Computed values

* amorphous InGaZnO4 with 6.9 OH per nm², O atom (bonded to 2 H, and to Ga of the surface; donating an H bond to O) of intact adsorbed H2O, coverage 0.86 per nm²: r2SCAN on r2SCAN+rVV10 geometries (remark: one small patch, and a learned potential made the glass; the surface is metastable, as it has a lower form) O Bader charge (ground state) -1.33 e, Bader charge of O with the core hole (hole charge included) -0.85 e, screening electrons gained by the adsorbate with the core hole (Bader count, which overstates charge transfer) 0.24
* α-quartz silica (P3₂21, trigonal), Mg_Si-Sn_Si, charge -2, atom: O with 1 Sn at 1.87 Å and 1 Mg at 1.93 Å, 1.9 Å from the defect: r2SCAN net Bader charge on O in the ground state -1.24 e, Bader charge difference Δq of O (defective minus pristine crystal) 0.38 e
* monoclinic HfO2 (P21/c), interstitial N next to interstitial N, charge +2, on the O site with 3 Hf at 2.04 to 2.14 Å: r2SCAN Bader charge of one O atom 4.0 Å from the defect center -1.32 e, Bader charge of one O atom 4.3 Å from the defect center -1.32 e, Bader charge of one O atom 4.6 Å from the defect center -1.32 e
* amorphous HfO2 and amorphous SiO2 between TiN(001) electrodes with 1.7 more O per nm², O atom (bonded to 2 Hf at 1.97 Å with an angle of 157°; 3.2 Å from the defect's centre; 4.5 Å into the amorphous HfO2 from the electrode's outer plane) at Al on Hf's site (2.4 Å into the amorphous HfO2 from the electrode's outer plane) in a stack: r2SCAN (remark: one small model of the interface; includes a wider rearrangement of the stack) O Bader charge (ground state) -1.28 e, increase in electron population on the core-hole atom from states within about 1 eV of the Fermi energy 0.00
* corundum (aluminum(III) oxide), Bi-on-Al substitution, charge state -2: r2SCAN average Bader charge of 3 O atoms 2.2 Å from the defect center -1.58 e, average Bader charge of 3 O atoms 2.8 Å from the defect center -1.65 e, Bader charge of one Al atom 2.8 Å from the defect center 2.45 e, average Bader charge of 3 O atoms 3.0 Å from the defect center -1.70 e, average Bader charge of 5 Al atoms 3.0 Å from the defect center 2.51 e, Bader charge of one Al atom 3.2 Å from the defect center 2.52 e
* Ge(100)(2×1) with 0.5 ML OH and 0.5 ML H paired on each dimer, with OH confined to one side of the row, O atom (in ClMoO2; bonded to Mo; one of 2 alike) of the adsorbed product of the step O-H* + MoO2Cl2 → O-MoO2Cl* + HCl, surface concentration Γ = 0.78 nm⁻²: r2SCAN on r2SCAN+rVV10 geometries (remark: the product may have lower forms) O Bader charge (ground state) -0.80 e, difference between the highest and lowest initial-state O 1s shifts of like atoms 0.09 eV
* ordered Hf₀.₅Zr₀.₅O₂ (Pc, monoclinic), Hᵢ-Oᵢ, polar orthorhombic phase, Hf and Zr in alternate (001) planes, charge +1, on the O site with 2 Zr at 2.04 to 2.16 Å and 1 Hf at 2.13 Å, atom: O with 1 H at 0.97 Å, 2 Hf at 2.16 to 2.23 Å, 1 Zr at 2.39 Å and 1 O at 2.43 Å, 1.0 Å from the defect: r2SCAN net Bader charge on O in the ground state -1.33 e, Bader charge difference Δq of O (defective minus pristine crystal) -0.01 e
* hexagonal La₂O₃(0001) hydroxylated to 10.0 OH groups/nm², surface O atom (bonded to 2 La, and to Zr of the adsorbate; level with the adsorbate-free surface's top heavy atom) beside the adsorbed product of the step O-H* + ZrCp(NMe2)3 → O-Zr(C5H5)(NMe2)2* + HNMe2, surface concentration Γ = 0.83 nm⁻²: r2SCAN on r2SCAN+rVV10 geometries (remark: one of several forms of this termination; the surface is metastable, as it has a lower form; the product may have lower forms) O Bader charge (ground state) -1.27 e
* bare Ru(0001), O atom (in C5H7CuO2; bonded to C, and to Ru of the surface) of the adsorbed product of the step Cu(acac)2 → Cu(acac)* + acac*, coverage 0.99 per nm²: r2SCAN on r2SCAN+rVV10 geometries (remark: the product may have lower forms) O Bader charge (ground state) -1.12 e, Bader charge of O with the core hole (hole charge included) -0.72 e, screening electrons gained by the adsorbate with the core hole (Bader count, which overstates charge transfer) 0.79
* bare NiSi (010) substrate (Pnma axes, b < a, c), O atom (in O3Ru; bonded to Ru, and to Si of the surface) of reacted RuO4 (split into O3Ru (on Ni and Si) and O (on Si)), surface concentration Γ = 0.89 nm⁻²: r2SCAN on r2SCAN+rVV10 geometries (remark: the thin slab distorts; the surface is metastable, as it has a lower form; other products may be lower) O Bader charge (ground state) -1.28 e, Bader charge of O with the core hole (hole charge included) -0.84 e, screening electrons gained by the adsorbate with the core hole (Bader count, which overstates charge transfer) 0.70
* bare RuAl(110), O atom (bonded to 2 H, and to Ru of the surface) of intact adsorbed H2O, coverage 1.00 per nm²: r2SCAN on r2SCAN+rVV10 geometries O Bader charge (ground state) -1.24 e, Bader charge of O with the core hole (hole charge included) -0.99 e, screening electrons gained by the adsorbate with the core hole (Bader count, which overstates charge transfer) 0.55
* monoclinic HfO2(010) between W(110) electrodes, O atom (bonded to 3 Hf at 2.04 to 2.33 Å and 1 W at 2.06 Å; 2.1 Å into the monoclinic HfO2(010) from the electrode's outer plane) in a stack: r2SCAN (remark: one small model of the interface) O Bader charge (ground state) -1.33 e, increase in electron population on the core-hole atom from states within about 1 eV of the Fermi energy -0.03